Computed values

| Compound | Space group | Functional | Result |
|---|---|---|---|
| K3Np(PO4)2 | P21/m | r2SCAN | E(VB) − E(VB−1) in the spin channel of the valence-band maximum 0.00 eV |
| Sr2La6Cu3IrO16 | C2/m, No. 12 | r2SCAN | elastic constant C44 47.6 GPa; elastic constant C55 49.8 GPa; elastic constant C66 27.4 GPa; elastic constant C15 -6.9 GPa; elastic constant C25 -13.3 GPa; elastic constant C35 -1.5 GPa |
| ScNpBr6 | C2/m, No. 12 | r2SCAN+rVV10 | calculated direct band gap 1.55 eV; calculated band gap including spin-orbit coupling 1.19 eV |
| C21H13CdNO4 | P-1, No. 2 | r2SCAN+rVV10 | bulk modulus under hydrostatic loading 16.9 GPa |
| W2MoMnB4 | Pmm2, No. 25 | r2SCAN | magnetisation μ0M 0.39 T; Fermi-level spin polarization -11 % |
| ordered Cs0.5Li0.5PbCl3 | P1, No. 1 | r2SCAN+rVV10 | minimum lithium–chlorine bond distance d_min 2.42 angstrom; minimum lead–chlorine bond distance d_min 2.79 angstrom; minimum cesium–chlorine bond distance d_min 3.35 angstrom |
| Sr3Ga2Sn2 | Immm, No. 71 | r2SCAN | formation enthalpy -0.72 eV/atom |
| Rb3Hg2MnCl9 | P-3m1 | r2SCAN+U+rVV10 | density of states effective mass for electrons 0.24 m0; conduction-band effective DOS at 300 K 2.9e+18 cm⁻³; energy difference from the first conduction band to the next with the same spin 1.87 eV; hole eff. mass 0.57 m0; density-of-states mass md* for holes 1.3 m0; Nv at 300 K 3.9e+19 cm⁻³ |
| Cs2NaV3F12 | R-3, No. 148 | HSE06 | calculated direct band gap 3.31 eV |
| C18H26Mo4N6O14 | P-1, No. 2 | HSE06 | calculated direct band gap 3.83 eV; calculated band gap including spin-orbit coupling 3.83 eV |
| HfMo4 | C2/m | r2SCAN | average atomic basin volume of hafnium from Bader analysis 14.0 Å^3; average atomic basin volume of molybdenum from Bader analysis 17.2 Å^3 |
| NbRhSb | F-43m, No. 216 | r2SCAN | DOS at the Fermi level 0.63 per eV per atom |
| Ag6RuCl12 | R-3, No. 148 | r2SCAN+rVV10 | Ag 4d contribution to N(EF) in states per eV per Ag atom 0.33; Ru 4d contribution to N(EF) in states per eV per Ru atom 1.00; Cl 3p contribution to N(EF) in states per eV per Cl atom 0.26 |
| AcSeF | P6_3/mmc, No. 194 | r2SCAN | E above hull 0.0 meV per atom; cohesive energy Ec 5.73 eV/atom; mass per unit volume 7.73 g/cm3; E_form (SOC) -3.418 eV/atom |
| Mg2TiO4 (magnesium orthotitanate) | Pbam, No. 55 | r2SCAN | elastic constant C44 121 GPa; elastic constant C55 60.7 GPa; elastic constant C66 105 GPa |
| Mg2GaSn3 | P4/mmm, No. 123 | r2SCAN | formation enthalpy 0.04 eV/atom |
| Cs2PaPu2Se6 | C2/m, No. 12 | r2SCAN+rVV10 | abs(m_spin) on Pa (SOC) 0.85 μB; abs(m_spin) on Pu (SOC) 4.65 μB |
| C7H10N2O2 | P-1, No. 2 | r2SCAN+rVV10 | minimum hydrogen–nitrogen bond distance d_min 1.03 angstrom; minimum carbon–hydrogen bond distance d_min 1.09 angstrom; minimum carbon–oxygen bond distance d_min 1.22 angstrom; minimum carbon–nitrogen bond distance d_min 1.34 angstrom |
| NiPd7Cu4 | P-1, No. 2 | r2SCAN | Bader partial charge averaged over Ni sites 0.39 e; Bader partial charge averaged over Pd sites -0.19 e; Bader partial charge averaged over Cu sites 0.24 e |
| ordered RhSn0.25Si0.75 | Pm, No. 6 | r2SCAN | plasma frequency ωp 3.49 eV; r.m.s. Fermi speed 3.96 ×10⁵ m/s; ρ0λ product 17.0 ×10⁻¹⁶ Ω m²; ωp,min 1.72 eV; maximum plasma frequency 5.13 eV; product of bulk resistivity and mean free path (ρ0λ) along the optimal axis 8.31 ×10⁻¹⁶ Ω m² |
| CuSeO4 (copper selenate) | Pnma, No. 62 | r2SCAN shifted to the HSE06 gap | direct optical absorption onset E_onset at 1 μm⁻¹ 4.00 eV; calculated energy difference ΔE (absorption onset minus band gap) 0.02 eV; direct optical absorption onset E_onset at 10 μm⁻¹ 4.02 eV; optical absorption coefficient for vertical transitions at a wavelength of 589 nm 0.00 per μm; ideal PCE at 0.5 μm absorber thickness (direct transitions only) 0.0 % |
| NaCuPS4 | I4/mcm | r2SCAN | electric field gradient (EFG) Vzz at sodium nuclei 0.36 ×10²¹ V/m²; EFG asymmetry parameter η at the Na site 0.00; absolute value of eQV_zz/h at the sodium nucleus 0.910 MHz; max. NQR freq. (Na) 0.455 MHz; electric field gradient (EFG) Vzz at copper nuclei -1.77 ×10²¹ V/m²; EFG asymmetry parameter η at the Cu site 0.41 |
| SrFeF4 | C2/c | r2SCAN+U | K0 75 GPa |
| Sr3NiSn3 | C2/m, No. 12 | r2SCAN | minimum nickel–tin bond distance d_min 2.66 angstrom; shortest Sn–Sn distance 2.95 angstrom; minimum strontium–tin bond distance d_min 3.29 angstrom |